| compound | space group | case | method | result |
|---|---|---|---|---|
| C54 TiSi2 | - | Fe at infinite dilution | r2SCAN meta-GGA | Fe solution enthalpy 0.36 eV; iron solution energy E_sol at saturation 1.21 eV; V(cell with one Fe solute) − V(pristine cell) -6.2 Å^3; E_bind(Fe–vac) 0.44 eV |
| Ti4MoC4 | I4/m | dilute Fe solute | DFT (PBEsol) | Fe solution enthalpy 0.83 eV; iron solution energy E_sol at saturation 0.91 eV; V(cell with one Fe solute) − V(pristine cell) -3.6 Å^3 |
| ordered W0.5Mo0.5 | Fd-3m | Fe at infinite dilution | r2SCAN meta-GGA | Fe solution enthalpy 0.67 eV; iron solution energy E_sol at saturation 0.67 eV; V(cell with one Fe solute) − V(pristine cell) -2.8 Å^3 |
| Ta2Nb3C4 | C2/m | Fe at infinite dilution | r2SCAN meta-GGA | Fe solution enthalpy 1.68 eV; iron solution energy E_sol at saturation 1.68 eV; V(cell with one Fe solute) − V(pristine cell) -1.9 Å^3 |
| Co8Pd | I4/mmm | Fe at infinite dilution | r2SCAN meta-GGA | Fe solution enthalpy -0.31 eV; iron solution energy E_sol at saturation 0.33 eV; V(cell with one Fe solute) − V(pristine cell) -3.9 Å^3 |
| Hf2MoC3 | P-3m1 | Fe at infinite dilution | r2SCAN meta-GGA | Fe solution enthalpy 1.73 eV; iron solution energy E_sol at saturation 1.73 eV; V(cell with one Fe solute) − V(pristine cell) 12.8 Å^3 |
| hexagonal Ta2N | P-31m | Fe at infinite dilution | r2SCAN meta-GGA | Fe solution enthalpy 1.61 eV; iron solution energy E_sol at saturation 1.61 eV; V(cell with one Fe solute) − V(pristine cell) -2.7 Å^3 |
| trigonal V6C5 | - | Fe at infinite dilution | r2SCAN meta-GGA | Fe solution enthalpy 1.13 eV; iron solution energy E_sol at saturation 1.13 eV; V(cell with one Fe solute) − V(pristine cell) 0.0 Å^3 |
| Hf4TaN4 | I4/m | Fe at infinite dilution | r2SCAN meta-GGA | Fe solution enthalpy 1.78 eV; iron solution energy E_sol at saturation 1.97 eV; V(cell with one Fe solute) − V(pristine cell) -2.2 Å^3 |
| HfTi5N5 | C2/m | Fe at infinite dilution | r2SCAN meta-GGA | Fe solution enthalpy 2.00 eV; iron solution energy E_sol at saturation 2.16 eV; V(cell with one Fe solute) − V(pristine cell) -1.0 Å^3 |
| Ti2WRh9 | R3m | Fe at infinite dilution | r2SCAN meta-GGA | Fe solution enthalpy -0.22 eV; iron solution energy E_sol at saturation 0.21 eV; V(cell with one Fe solute) − V(pristine cell) -1.6 Å^3 |
| Hf5N4 | R-3m | dilute Fe solute | r2SCAN meta-GGA | Fe solution enthalpy 1.65 eV; iron solution energy E_sol at saturation 1.85 eV; V(cell with one Fe solute) − V(pristine cell) -3.9 Å^3 |
| MoRu3 | P6_3/mmc | Fe at infinite dilution | r2SCAN meta-GGA | Fe solution enthalpy 0.33 eV; iron solution energy E_sol at saturation 0.33 eV; V(cell with one Fe solute) − V(pristine cell) -1.0 Å^3 |
| Ti4C3 | C2/m | dilute Fe solute | DFT (PBEsol) | Fe solution enthalpy 1.41 eV; iron solution energy E_sol at saturation 1.95 eV; V(cell with one Fe solute) − V(pristine cell) 8.3 Å^3 |
| Ru5Si3 | Pbam | Fe at infinite dilution | r2SCAN meta-GGA | Fe solution enthalpy -0.03 eV; iron solution energy E_sol at saturation 0.58 eV; V(cell with one Fe solute) − V(pristine cell) -0.6 Å^3 |